Computed values

Formula & System & Method & Remark & Result \\
\hline
a shorted capacitor of polar (Pca21) ZrO2 (111) between Ru(0001) electrodes & 6 cation planes thick, hcp Ru strained to fit the film, abrupt single-domain model, polarization counted from cubic fluorite, polarized from bottom to top, with one O vacancy just above cation plane 1 from the bottom (by its place in the cubic fluorite), on a site that is threefold in the bulk, one per 46 Å², neutral cell & r2SCAN+rVV10 & not checked against measurements; the vacancy moved to another sort of site, and these values are for that one & distance from the removed atom's site to the nearest zirconium after ionic relaxation 2.04 angstrom; distance from the removed atom's site to the nearest ruthenium after ionic relaxation 1.80 angstrom; distance from the removed atom's site to the nearest oxygen after ionic relaxation 2.20 angstrom \\
orthorhombic (Pca2_1) Hf0.5Zr0.5O2(001) ferroelectric capacitor with Ti-terminated TiN(111) electrodes at zero bias & 8 cation planes thick, ordered alloy, rock-salt TiN strained to fit the film, abrupt single-domain model, polarization counted from cubic fluorite, polarized from bottom to top, with one O vacancy between cation planes 5 and 6 from the bottom, on a site that is threefold in the bulk, one per 79 Å², neutral cell & r2SCAN+rVV10 & not checked against measurements; the film became distorted at an interface & distance from the removed atom's site to the nearest zirconium after ionic relaxation 2.03 angstrom; distance from the removed atom's site to the nearest oxygen after ionic relaxation 2.44 angstrom; distance from the removed atom's site to the nearest hafnium after ionic relaxation 2.17 angstrom \\